Computed values

1. CaAuAl (P4/nmm, #129): PET-OMAD-S (machine-learned potential) formation enthalpy -0.68 eV atom⁻¹
2. plumbic oxide (PbO2) (Pnma, #62), Ru_Pb defect, 1 in 8: HSE06 hybrid DFT density of states within about 0.4 eV of the Fermi energy 0.152 states/eV per atom
3. Ca2Al2O5 (Ima2), As substituting for O (site 1 of 3), 10% As: HSE06 hybrid DFT theoretical largest spacing between adjacent energy levels near the Fermi level 1.562 eV, theoretical HOMO-LUMO gap 1.283 eV, net μ_spin per cell 1 μB, maximum atom-resolved spin moment 0.504 μB
4. TaVPd10 (C2/m, #12): DFT (PBEsol) V/N 14.5 Å³/atom
5. Sn4Ge4Se5Te3 (Pm, #6): r2SCAN+rVV10 V/N 27.5 Å³/atom
6. Mg3AgCu2 (P4/mmm, #123), (110) slab, 6.6 Å film: TASK (remark: doubtful) density of states within about 0.2 eV of the Fermi energy 0.442 states/eV per atom
7. V4SO7 (Imm2), close pair: r2SCAN meta-GGA density of states within about 0.4 eV of the Fermi energy 0.357 states/eV per atom, spin polarisation near the Fermi level 86.59 %, net μ_spin per cell 6.003 μB, maximum atom-resolved spin moment 1.642 μB, E_int of the pair (< 0 for attraction) 1.224 eV
8. PtNi2Sn4 (R-3m, #166): PET-OMat-S (machine-learned potential) (remark: without LO-TO splitting) highest phonon wavenumber at q = 0 (without LO–TO splitting) 195 cm^-1
9. Ni2InO4 (I4_1/amd, #141), S_O defect, 1 in 16: HSE06 hybrid DFT (remark: doubtful: it includes the strain energy of another functional's geometry) substitutional energy 1.48 eV
10. Ag2RuBr6 (R-3, #148), atomically thin sheet, 1 layer: rVV10 formation enthalpy -0.48 eV atom⁻¹
11. MgCdZn2O4 (I-42m, #121), Mg_Zn× defect, 32-atom cell, from the pure elements: HSE06 hybrid DFT (remark: doubtful: it includes the strain energy of another functional's geometry) defect formation enthalpy ΔH_f -2.38 eV
12. CaNi2In2 (I4/mmm, #139): vdW-DF (remark: doubtful: it includes the strain energy of another functional's geometry) formation enthalpy -0.14 eV atom⁻¹
13. Ga2SSe2 (I4_1md, #109), v_S× defect, 30-atom cell, from the pure elements: DFT-LDA (remark: doubtful: it includes the strain energy of another functional's geometry) defect formation enthalpy ΔH_f 2.51 eV
14. wolfram (W): r2SCAN meta-GGA density of states within about 0.4 eV of the Fermi energy 0.433 states/eV per atom
15. IrPd3Ni4Si8 (Cm, #8), v_Pd× defect (next to 2 Ni, 2 Pd and 6 Si), 32-atom cell, from the pure elements: HSE06 hybrid DFT (remark: doubtful: it includes the strain energy of another functional's geometry) defect formation enthalpy ΔH_f 2.46 eV
16. GaAl4P2As3 (I-4m2, #119), Ga_Al× defect (next to 2 As and 2 P), 50-atom cell, from the pure elements: SG4 (remark: doubtful: it includes the strain energy of another functional's geometry) defect formation enthalpy ΔH_f 0.23 eV
17. LaIrGe2Si (I4mm), neutral Si-on-Ge antisite, 25-atom cell, from the pure elements: HSE06 hybrid DFT (remark: doubtful: it includes the strain energy of another functional's geometry) defect formation enthalpy ΔH_f -0.19 eV
18. LuPdAl (P-62m, #189), (10-10) slab, 6.2 Å film: r2SCAN+rVV10 surface formation energy 1.86 J/m2
19. NbRu6Al5 (Immm, #71), (001) slab, 12.7 Å film: r2SCAN+SOC density of states within about 0.2 eV of the Fermi energy 0.741 states/eV per atom
20. CsRb2MgBr5 (Immm, #71), (100) slab, 7.9 Å film: HSE06 hybrid DFT surface formation energy 0.18 J/m2
21. La3CrO (Pm-3m, #221): DFT (PBEsol) magnetization M 0.70 μB per atom
22. L12 AgCu3 (Pm-3m), (111) surface, 4.3 Å film: r2SCAN meta-GGA (remark: doubtful) work function 4.68 eV
23. MgRuCoSi (F-43m, #216): DFT (PBEsol) formation enthalpy -0.35 eV atom⁻¹
24. Zr3GeO8 (I-42m, #121), Mo_Zr defect (8-fold site), 1 in 6: PBEsol+SOC net μ_spin per cell 1.995 μB, maximum atom-resolved spin moment 1.602 μB, max. abs. orbital moment on a single atom 0.090 μB